Calculated properties

HSE06 gives Ga-for-Mo substitution in a freestanding 2H-phase MoS2 monolayer (remark: such values missed their lab check) a transition level above valence band (+1/0) of 0.11 eV, a transition level below conduction band (+1/0) of 2.12 eV, a transition level relative to the vacuum level (+1/0) of -6.27 eV, a transition level above valence band (0/-1) of 1.33 eV, a transition level below conduction band (0/-1) of 0.89 eV and a transition level relative to the vacuum level (0/-1) of -5.04 eV. DD-RSH-CAM predicts that a Mo_i center in gamma-indium monoselenide (remark: a lower state may be missing; less sure for a partly filled d or f shell; a charge may not be stable; this method missed its lab check) has a transition level above valence band (+3/+2) of 0.29 eV and a transition level below conduction band (+3/+2) of 1.16 eV. rev-vdW-DF2 predicts that an adatom of W on the S face on free-standing monolayer WSSe (Janus 2H) (remark: the same atoms are lower as another defect; such values missed their lab check) has a transition level above valence band (+1/0) of 0.33 eV, a transition level below conduction band (+1/0) of 1.42 eV, a transition level relative to the vacuum level (+1/0) of -5.31 eV, a transition level above valence band (0/-1) of 1.55 eV, a transition level below conduction band (0/-1) of 0.19 eV and a transition level relative to the vacuum level (0/-1) of -4.09 eV. G0W0@r²SCAN + r²SCAN relaxation energies predicts that interstitial C in rutile MgF2 (P42/mnm) (remark: a lower state may be missing; an unsure finite-size correction; the host's gap may be too narrow; not converged with the cell's size; not checked against measurements) has a transition level above valence band (+4/+2) of 3.58 eV. HSE06 predicts that a Fe_Mg center in B1 magnesium oxide (most favourable atomic arrangement for each defect charge) (remark: not checked against measurements) has a transition level above valence band (+1/0) of 2.99 eV, a pressure coefficient of the transition level's height above the valence band (+1/0) of 9 meV/GPa and a pressure coefficient of the transition level's depth below the conduction band (+1/0) of 55 meV/GPa. HSE06 predicts that a Ti_i center in diamond-cubic germanium (net magnetization 2 μB (q = +2), 3 μB (q = +1)) has a transition level above valence band (+2/+1) of 0.14 eV and a transition level below conduction band (+2/+1) of 0.65 eV. r²SCAN with HSE06 band edges predicts that interstitial F in tetragonal BaTiO3 (P4mm) (remark: the perfect host is probably unstable at 0 K; a lower state may be missing; the host's gap is unsure; the carriers probably lie mostly on the host's atoms) has a transition level above valence band (+1/-1) of 2.35 eV and a transition level below conduction band (+1/-1) of 0.96 eV. DD-r²SCAN gives P_N-F_i in α-gallium nitride (most favourable atomic arrangement for each defect charge) (remark: not checked against measurements) a transition level above valence band (+1/-1) of 1.65 eV, a pressure coefficient of the transition level's height above the valence band (+1/-1) of 2 meV/GPa and a pressure coefficient of the transition level's depth below the conduction band (+1/-1) of 36 meV/GPa. DD-RSH-CAM predicts that a Cu_Ga center in zinc-blende gallium phosphide (F-43m, no. 216) (remark: may be too deep; less sure for a partly filled d or f shell; this method missed its lab check) has a transition level above valence band (0/-1) of 0.34 eV, a transition level below conduction band (0/-1) of 1.97 eV, a transition level above valence band (-1/-2) of 1.26 eV and a transition level below conduction band (-1/-2) of 1.06 eV. When GaP (F-43m) is measured, the defect level above the valence band is 540 meV, or 0.54 eV (for Cu, acceptor, Cu3+ (d8)) and the defect level above the valence band is 540 meV (for Cu, deep acceptor, Cu3+ (d8)). r2SCAN gives interstitial C in β-Si3N4 (P63/m) (in its lowest form at each charge) (remark: not checked against measurements) a transition level above valence band (-1/-2) of 2.95 eV, a pressure coefficient of the transition level's height above the valence band (-1/-2) of 20 meV/GPa and a pressure coefficient of the transition level's depth below the conduction band (-1/-2) of -5 meV/GPa. HSE06 gives Na on Ti's site in cubic SrTiO3 (Pm-3m) (remark: the host's gap is unsure) a transition level above valence band (0/-3) of 0.65 eV and a transition level below conduction band (0/-3) of 2.68 eV. HSE06 gives vanadium incorporated on the boron sublattice in c-boron nitride (most favourable atomic arrangement for each defect charge) (remark: not checked against measurements) a transition level above valence band (0/-1) of 5.51 eV, a pressure coefficient of the transition level's height above the valence band (0/-1) of 8 meV/GPa and a pressure coefficient of the transition level's depth below the conduction band (0/-1) of -5 meV/GPa. r²SCAN with HSE06 band edges + a polaron self-interaction correction predicts that a Sr_In center in ZnInGaO4 (indium gallium zinc oxide) (R3m, no. 160) (remark: may be too deep; the host's gap may be too narrow; this method missed its lab check) has a transition level above valence band (0/-1) of 0.69 eV and a transition level below conduction band (0/-1) of 2.33 eV. DD-r²SCAN gives a Cd_Hf center in monoclinic hafnium oxide (most favourable atomic arrangement for each defect charge) (remark: not checked against measurements) a transition level above valence band (0/-2) of 1.64 eV, a pressure coefficient of the transition level's height above the valence band (0/-2) of 5 meV/GPa and a pressure coefficient of the transition level's depth below the conduction band (0/-2) of 3 meV/GPa. r²SCAN+rVV10 with HSE06 band edges + a hydrogenic model with r²SCAN's band mass gives a Zn_As center in As2Se3 (arsenic triselenide) (C2/m, no. 12) (at the 4i position with 6 Se nearest neighbours at 2.68 Å on average) (remark: this method missed its lab check) a transition level above valence band (0/-1) of 0.00 eV and a transition level below conduction band (0/-1) of 1.06 eV. rev-vdW-DF2 predicts that Zr substituting for N in an isolated β-ZrNCl monolayer (remark: an unsure charge correction; such values missed their lab check) has a transition level above valence band (-1/-2) of 2.78 eV, a transition level below conduction band (-1/-2) of -0.87 eV and a transition level relative to the vacuum level (-1/-2) of -4.10 eV. DD-RSH-CAM predicts that a Gd_La center in hexagonal lanthanum oxide (remark: r2SCAN misplaces the host's 4f levels; the carriers may be the host's own; a charge may not be stable; the host's gap may be too wide) has a transition level above valence band (+2/0) of 1.71 eV and a transition level below conduction band (+2/0) of 4.57 eV. HSE06 predicts that a B_Si center in α-quartz silica (net magnetization 1 μB (q = 0), 0 μB (q = -1)) has a transition level above valence band (0/-1) of 1.90 eV and a transition level below conduction band (0/-1) of 5.92 eV. r²SCAN+rVV10 gives substrate-free 1L 2H-WSe2 with one Si adatom (remark: the carrier is lower when delocalised; such values missed their lab check) a transition level above valence band (0/-1) of 2.05 eV, a transition level below conduction band (0/-1) of -0.34 eV and a transition level relative to the vacuum level (0/-1) of -3.30 eV. DD-RSH-CAM predicts that a Mo_i center in bixbyite dysprosium oxide (remark: a lower state may be missing; less sure for a partly filled d or f shell; the host's gap may be too wide; this method missed its lab check) has a transition level above valence band (+2/+1) of 4.23 eV, a transition level below conduction band (+2/+1) of 2.51 eV, a transition level above valence band (+1/0) of 5.31 eV and a transition level below conduction band (+1/0) of 1.42 eV. r²SCAN+rVV10 + spin-orbit coupling gives Sn-for-S substitution in a freestanding 2H-phase WS2 monolayer (remark: such values missed their lab check) a transition level above valence band (+1/0) of -0.03 eV, a transition level below conduction band (+1/0) of 1.74 eV, a transition level relative to the vacuum level (+1/0) of -5.76 eV, a transition level above valence band (0/-1) of 1.16 eV, a transition level below conduction band (0/-1) of 0.55 eV and a transition level relative to the vacuum level (0/-1) of -4.56 eV. HSE06 gives Sn on Al's site in α-Al2O3 (R-3c) (in its lowest form at each charge) (remark: not checked against measurements) a transition level above valence band (+1/-1) of 5.85 eV, a pressure coefficient of the transition level's height above the valence band (+1/-1) of 25 meV/GPa and a pressure coefficient of the transition level's depth below the conduction band (+1/-1) of 27 meV/GPa. r²SCAN with HSE06 band edges gives a Pt_C center in 4H-silicon carbide (at the 2a Wyckoff position with 4 Si nearest neighbours, average distance 1.89 Å) (remark: spin-orbit coupling matters here, and is left out; less sure for a partly filled d or f shell; the host's gap may be too narrow) a transition level above valence band (+2/+1) of 2.09 eV, a transition level below conduction band (+2/+1) of 1.05 eV, a transition level above valence band (+1/0) of 2.38 eV and a transition level below conduction band (+1/0) of 0.76 eV. G0W0@r²SCAN + r²SCAN relaxation energies gives Sn on Al's site in alpha-AlF3 (R-3c) (remark: the host's gap may be too narrow; not converged with the cell's size; not checked against measurements) a transition level above valence band (+1/0) of 8.26 eV and a transition level above valence band (0/-1) of 8.41 eV.